Al2SnSi3O11 (space group P1, #1)
functional: rev-vdW-DF2
remark: doubtful: the cell and its end members may not have kept one structure
energy of mixing from Al2Si4O11 and Al2Sn4O11 in the P-1 structure: 49.20 meV/atom